| crystal | case | functional | remark | lowest principal static permittivity | middle principal static permittivity | highest principal static permittivity |
|---|---|---|---|---|---|---|
| rutile-type TiO₂–ZrO₂ superlattice with (110) interfaces | 1 and 1 cation planes in turn, stress-free, space group Pc, the ideal rutile cell's axes a ≤ b, single domain at 0 K and fixed strain | PBEsol | the same calculation in r2SCAN+rVV10 missed its lab check; the cell is polar, so this may be a frozen ferroelectric's response; undoped rutile TiO2 comes out much too soft | 32.4 | 54.0 | 98.7 |
| TiO₂ (rutile phase, 8-f.u. supercell, 1 Ti replaced with Hf) | (001) film at 0% biaxial strain, space group C2/m, the ideal rutile cell's axes a ≤ b, single domain at 0 K and fixed strain | r²SCAN+rVV10 with PBEsol's Born charges and ε∞ | this method missed its lab check; undoped rutile TiO2 comes out much too soft | 157 | 181 | 260 |